First-principles data

formula & symmetry & case & theory & calculated E$_{gap}$ [eV] \\
\hline
spinel MgIn2O4 & Fd-3m & - & GW (G₀W₀@r2SCAN) & 3.72 \\
SSe$_3$TaW & Pm & biaxial ε$_∥$ = +0.75%, (001) plane & HSE06+D3(BJ) & 0.00 \\
BiCl$_6$Cs$_2$Li & Fm$\bar{3}$m & - & PBEsol & 3.54 \\
CdO$_6$SeTi & P312 & - & GW (G₀W₀@r2SCAN) & 3.49 \\